When CoNiAsO6 [P-31c, trigonal] is calculated with r²SCAN, the saturation magnetic polarisation J_s is 0.56 T and the spin polarization of the density of states at the Fermi level is -100 %.
We ran r2SCAN+rVV10 on CrSbS3 [P21/m, monoclinic] and found that its saturation magnetic polarisation J_s is 0.33 T.